First-principles data

- HfCuSiAs [P4/nmm, tetragonal], (102) slab: DFT-r2SCAN E_vac − EF 4.23 eV